We ran PET-OMat-S (machine-learned potential) on CaNiZnAl2 (I4mm) and found that its volume is 18 Å³ per atom.

When CsNaIn2O2 (Cm) is calculated with PBEsol, the transverse speed of sound in a polycrystal is 1.569 km/s and the elastic Debye temperature is 179.3 K.